compound	symmetry	case	method	remark	formation energy [eV]
AgMgF₄	P2₁/c, monoclinic	neutral Mg-on-Ag antisite defect, 24-atom host supercell, chemical potentials taken from the elemental phases	DFT-LDA	doubtful: it includes the strain energy of another functional's geometry	-7.1
Ga₃P₂As	C222, orthorhombic	neutral Ga-on-P antisite defect (site 3 of 3), 24-atom host supercell, chemical potentials taken from the elemental phases	GGA-PBEsol	doubtful	2.0
KBPO₄F	Cc, monoclinic	neutral P vacancy, 48-atom host supercell, chemical potentials taken from the elemental phases	r²SCAN	-	12.2
In₄AuPd₁₅	P4/mmm, tetragonal	neutral Pd vacancy (site 1 of 6), 40-atom host supercell, chemical potentials taken from the elemental phases	r²SCAN	-	1.1
Fr2NaInBr6	Fm-3m	neutral Fr interstitial, 30-atom cell, from the pure elements	GGA-PBEsol	-	0.9
Pd4Ni2Ge2Si	Amm2	neutral Si vacancy, 36-atom cell, from the pure elements	GGA-PBEsol	-	3.6
AlGa₂In₄P₇	R3m, rhombohedral	neutral In vacancy (site 4 of 4), 42-atom host supercell, chemical potentials taken from the elemental phases	DFT-LDA	doubtful: it includes the strain energy of another functional's geometry	4.3
Al₅InN₅P	P3m1, trigonal	neutral P-on-Al antisite defect (site 5 of 5), 48-atom host supercell, chemical potentials taken from the elemental phases	r2SCAN+D3(BJ)	-	5.2
CuRhV₆	Pm3̄, cubic	neutral interstitial C atom, 32-atom host supercell, chemical potentials taken from the elemental phases	HSE	doubtful: it includes the strain energy of another functional's geometry	0.9
AlTi₃C	Cmcm, orthorhombic	neutral Al vacancy, 30-atom host supercell, chemical potentials taken from the elemental phases	MS-PBEl	doubtful: it includes the strain energy of another functional's geometry	2.9
NbTiY₂Ge₂	P4̄m2, tetragonal	neutral Y vacancy, 24-atom host supercell, chemical potentials taken from the elemental phases	GGA-PBEsol	-	3.5
Ag₃Au₂Y₃	P31m, trigonal	neutral interstitial C atom, 24-atom host supercell, chemical potentials taken from the elemental phases	r2SCAN+SOC	doubtful: it includes the strain energy of another functional's geometry	1.7